{"compound": "reactant complex of the gas-phase ligand exchange Ta((CH3)3CN)(N(CH3)2)3 + BH3 → TaH((CH3)3CN)(N(CH3)2)2 + BH2N(CH3)2", "system": "S = 0", "method": "ωB97X-D3(BJ)", "r_Ta–N (bond cleaved in the reaction) [Å]": 1.98, "Mayer bond order of the Ta–N bond broken in the reaction": 1.20, "r_B–H (bond cleaved in the reaction) [Å]": 1.27, "Mayer bond order of the B–H bond broken in the reaction": 0.68, "separation of the tantalum and hydrogen atoms between which the reaction forms a bond [Å]": 2.10, "MBO(Ta–H) for the bond formed during the reaction": 0.28}